ZnSc<sub>4</sub>As<sub>4</sub>S (R3m, #160); DFT-PBEsol; electron effective mass 3.32 mₑ
La2FeAlO6 (P4/mmm); HISS; magnetic moment 0.5 μB per atom
SbTeSe<sub>4</sub> (C2, #5); rev-vdW-DF2; mean atomic volume 27 A^3/atom
LuCoC<sub>2</sub> (P4/nmm, #129); AM05; density of states N(E) averaged over approximately E<sub>F</sub> ± 0.2 eV 0.204 states/eV per atom
Cs<sub>2</sub>BaPb<sub>2</sub>Te<sub>4</sub> (C2/m, #12); DFT (r2SCAN); E<sub>f</sub> -1.1 eV/atom
FeCo<sub>2</sub>B (Pnma, #62), (010) biaxial strain, ε<sub>∥</sub> = +2.4%, ε<sub>⊥</sub> = 0; PBEsol+DMFT; calculated band gap 0.0 eV
Ba<sub>2</sub>FeTaO<sub>6</sub> (P4/mmm, #123), ordering with P4/mmm symmetry, 67% of pairs unlike; DFT (r2SCAN) (remark: not the ground state); mean atomic volume 13 A^3/atom
PtCo<sub>2</sub>PdNi<sub>4</sub> (P-4m2, #115); EAM (force field); mean atomic volume 12 A^3/atom
Ti3NbMo4 (P4/mmm); DFT-PBEsol; mean atomic volume 16 A^3/atom
HfFe3PtNi (Pmm2), at 2.5 GPa; MACE-MPA-0 (machine-learned potential) (remark: doubtful: it relaxed to a cell whose proportions differ from the given one's by over 8%); mean atomic volume 14 A^3/atom
TlAgMnSnCl<sub>6</sub> (R3, #146); DFT-PBEsol; strong-absorption edge at α = 10 × 10⁴ cm⁻¹ 2.733 eV; reflectance at 589 nm 19.02 %; index of refraction at 589 nm 2.547; optical extinction coefficient at a wavelength of 589 nm 0.000; index of refraction at 193 nm 1.883; optical extinction coefficient at a wavelength of 193 nm 1.233
SrAu<sub>2</sub>Ga<sub>2</sub> (P4/nmm, #129); DFT (LDA); density of states N(E) averaged over approximately E<sub>F</sub> ± 0.2 eV 0.436 states/eV per atom
Y<sub>7</sub>Ni<sub>2</sub>TeSe (Imm2, #44), ε_[001] = -1%, uniaxial; DFT (r2SCAN); lattice parameter a 3.871 angstrom; lattice parameter b 15.40 angstrom; cell parameter along the c axis 9.415 angstrom; calculated density 5.598 g/cm³; mean nearest-neighbour (NN) spacing 2.898 angstrom; distance from selenium to the closest atom in its first coordination shell 3.015 angstrom
ordered Ba<sub>0.2</sub>Ca<sub>0.8</sub>Te<sub>0.6</sub>Se<sub>0.4</sub> (Cm, #8), (010) biaxial strain, ε<sub>∥</sub> = +2.4%, ε<sub>⊥</sub> = 0; PET-OMat-S (machine-learned potential); E<sub>strain</sub> 9.687 meV atom⁻¹; mean biaxial stress (tension positive) 1.894 GPa
ordered TaZr<sub>0.5</sub>Ti<sub>0.5</sub>Si<sub>2</sub> (Pm, #6), at the lattice parameters of Hf<sub>2</sub>ZrTiSi<sub>4</sub>; MS2; density of states N(E) averaged over approximately E<sub>F</sub> ± 0.2 eV 0.510 states/eV per atom
Nb<sub>3</sub>Co<sub>2</sub>PtSi<sub>3</sub> (P3m1, #156); DFT-PBEsol; density of states N(E) averaged over approximately E<sub>F</sub> ± 0.2 eV 0.599 states/eV per atom; spin polarization near the Fermi level 30.03 %; maximum spin magnetic moment on a single atom 0.376 Bohr magnetons
Mo3Pt5 (Pmm2), +1.2% uniaxial strain along [100]; PET-OMat-S (machine-learned potential); mean atomic volume 16 A^3/atom
CuPtNiGa (P4/nmm, #129); PBEsol+SOC; density of states N(E) averaged over approximately E<sub>F</sub> ± 0.2 eV 0.433 states/eV per atom
ordered CuI<sub>2</sub>Br<sub>0.5</sub>Cl<sub>0.5</sub> (Pm, #6); DSH; calculated lowest direct band-gap energy E<sub>dir</sub> 2.155 eV
RuCo3 (P4/mmm), on the lattice of MnCo3; DFT (r2SCAN); magnetic moment 1.9 μB per atom
Au<sub>2</sub>CuSnTe<sub>4</sub> (I-42m, #121); r2SCAN+SOC; mean atomic volume 30 A^3/atom
TaRh<sub>2</sub>Al<sub>5</sub> (I4/mmm, #139); hybrid DFT (HSE06); bulk modulus K 163 GPa
ZrRhAl<sub>5</sub> (P4/mmm, #123); PET-OMAD-S (machine-learned potential); E<sub>f</sub> -0.6 eV/atom
Pt<sub>3</sub>Mn<sub>4</sub> (R3, #146), under 20 GPa pressure; HSE12s (remark: not the ground state); calculated band gap 0.0 eV
IrCo<sub>3</sub>Ag (R3m, #160); DFT-PBEsol; E<sub>f</sub> 0.2 eV/atom
Ti<sub>2</sub>Sn (P6<sub>3</sub>/mmc, #194), +2.4% biaxial strain parallel to (10-10); r2SCAN+SOC; density of states N(E) averaged over approximately E<sub>F</sub> ± 0.2 eV 0.554 states/eV per atom; E<sub>strain</sub> 14.60 meV atom⁻¹; mean biaxial stress (tension positive) 5.130 GPa
InGa<sub>3</sub>Al<sub>2</sub>As<sub>2</sub>Sb<sub>4</sub> (P1, #1), ε_[010] = +2%, uniaxial; DFT-PBEsol; mean atomic volume 28 A^3/atom
Mo<sub>2</sub>NiPt (Pmm2, #25), under 4 GPa pressure; TM; density of states N(E) averaged over approximately E<sub>F</sub> ± 0.2 eV 0.792 states/eV per atom; average Fermi velocity 3.359 10⁵ m/s
ordered In<sub>0.5</sub>Al<sub>0.5</sub>P (P-4m2, #115), uniaxial strain ∥ [001]: +3%, transverse dimensions constant; MACE-MPA-0 (machine-learned potential); E<sub>strain</sub> 7.442 meV atom⁻¹; σ (uniaxial, tension positive) 3.280 GPa
TaNb<sub>2</sub>WCo<sub>8</sub> (P3m1, #156); PBEsol+DMFT; largest persistent d-electron local moment in the paramagnet 0.313 Bohr magnetons; largest instantaneous d-shell moment m<sub>inst</sub> 1.750 Bohr magnetons; quasiparticle mass enhancement 1.386
Pb<sub>2</sub>SnS<sub>2</sub>Te (P3m1, #156); WC; calculated lowest direct band-gap energy E<sub>dir</sub> 0.193 eV
ordered Ge<sub>1.5</sub>Si<sub>1.5</sub>N<sub>4</sub> (R3, #146); DD-r2SCANH; calculated band gap 5.2 eV